When RhBiGeO6 (space group P-31c) is calculated with DFT (r2SCAN), the states at the Fermi level is 0.16 per eV per atom.